With r²SCAN molecular dynamics, we obtain for the recoil ejection of ZrF from the surface of fluorinated monoclinic ZrO2(-111), with 18.0 F per nm² (kick along the outward normal to the group ZrF as a whole with ligands that it shared with its neighbours, which has 3 Zr-O, 3 Zr-F and 1 F-Zr bonds to the surface and whose Zr lies 2.30 Å below the highest atom, 1.33 nm² cell at 0 K, one trajectory after a recoil of 17.5 eV) (remark: may be off, as the trajectory didn't conserve energy well) a potential energy gain after 365.72 fs of 10.48 eV. Calculations on the recoil ejection of AlF from the surface of initially bare Al(100), then modified (added F: 3.1 per nm²) (kick along the outward normal to the group AlF as a whole with ligands that it shared with its neighbours, which has 7 Al-Al and 1 F-Al bonds to the surface and whose Al lies 3.82 Å below the highest atom, 1.27 nm² cell at 0 K, one trajectory after a recoil of 5.907 eV) with r²SCAN molecular dynamics yield a potential energy gain after 155.12 fs of 3.78 eV, a potential energy gain after 194.35 fs of 3.94 eV, a potential energy gain after 249.92 fs of 3.92 eV, a potential energy gain after 312 fs of 3.86 eV and a potential energy gain after 347.32 fs of 4.83 eV. With r²SCAN molecular dynamics, we obtain for one impact of a neutral 35 eV Ar atom on rearranged form of amorphous Si3N4 with F and NH (incident along the normal, aimed at a point 0.1 Å from the highest Si atom, on a line that passes 0.69 Å from F 0.6 Å above the top and 0.10 Å from Si 0.8 Å below the top, slab at 0 K, depths below the host's highest atom, negative above it) (remark: the total energy wasn't well conserved; one trajectory, not a mean; a learned potential made the glass) a potential energy gain after 33.1 fs of 12.45 eV, a potential energy gain after 48.8 fs of 16.25 eV, a potential energy gain after 84.1 fs of 20.27 eV, a potential energy gain after 99.6 fs of 19.74 eV, a potential energy gain after 115.3 fs of 17.48 eV and a potential energy gain after 145.9 fs of 17.99 eV. With r²SCAN molecular dynamics, we obtain for the recoil ejection of H from the surface of Si(111) with one chemisorbed hydrogen atom on every atop site (kick 25° from the outward normal at a random open azimuth to the H atom, which has 1 H-Si bond to the surface and is outermost, 1.15 nm² cell at 0 K, one trajectory after a recoil of 3.886 eV) a potential energy gain after 2.46 fs of 1.29 eV, a potential energy gain after 5.24 fs of 2.58 eV, a potential energy gain after 10.72 fs of 3.24 eV, a potential energy gain after 18.07 fs of 3.45 eV and a potential energy gain after 27.63 fs of 3.52 eV.